First-principles data

Q: What does r²SCAN give for Mn5Co (Cmmm)?
A: The heat of formation is -0.06 eV/atom.

Task: estimate the BEEF-vdW, on RPBE's structures result for a (111)-oriented Ni surface (slab: large).
Answer: H adsorption energy (BEEF-vdW) -0.31 eV, CO adsorption energy (BEEF-vdW) -1.507 eV and BEEF-vdW adsorption energy difference E_ads(H) − E_ads(CO) 1.20 eV